Computed values

1. monoclinic CuAl$_{6}$ (C2/m), under an applied pressure of 10 GPa: DFT (PBEsol) density of states within about 0.2 eV of the Fermi energy 0.321 states/eV per atom
2. cubic Mn$_{3}$Sn (Pm$\bar{3}$n): DFT-LDA (remark: not the ground state) density of states within about 0.2 eV of the Fermi energy 0.851 states/eV per atom, spin polarization ratio near the Fermi energy -49.57 %, maximum local spin moment 3.706 μB; vs experimental value: Mn3Sn (phase not stated): ordered moment = 3 μB (for Mn, approximate, non-collinear 120 degree order)
3. orthorhombic Mn$_{5}$Ir (Amm2), in the unit cell of Mn$_{5}$Ni: DFT (PBEsol) density of states within about 0.2 eV of the Fermi energy 1.042 states/eV per atom
4. ReMo2WS8, two-dimensional (2D) nanosheet, +1% uniaxial strain along a shortest lattice vector: DFT (PBEsol) density of states within about 0.2 eV of the Fermi energy 0.553 states/eV per atom, strain-induced change in total energy 0.173 meV per atom, 2D uniaxial stress σ (positive in tension) 0.370 N/m
5. trigonal Ge$_{3}$S$_{2}$Te$_{4}$ (P3m1), biaxially strained by +1% in the (0001) plane: r2SCAN+rVV10 density of states within about 0.2 eV of the Fermi energy 0.585 states/eV per atom, strain-induced change in total energy 1.471 meV per atom, mean in-plane normal stress in the tension-positive convention 0.958 GPa
6. monoclinic Fe$_{2}$Pd$_{2}$Ni$_{5}$ (C2/m): r2SCAN meta-GGA density of states within about 0.2 eV of the Fermi energy 0.660 states/eV per atom, spin polarization ratio near the Fermi energy -60.69 %, maximum local spin moment 3.234 μB
7. trigonal HfTaSTe$_{3}$ (P3m1): HSEsol density of states within about 0.2 eV of the Fermi energy 0.489 states/eV per atom
8. trigonal vanadium disulfide (P$\bar{3}$m1), in the unit cell of SeS$_{2}$: r2SCAN+rVV10 density of states within about 0.2 eV of the Fermi energy 0.702 states/eV per atom, mean Fermi speed 1.389 10⁵ m/s, spin polarization ratio near the Fermi energy 92.63 %, maximum local spin moment 1.342 μB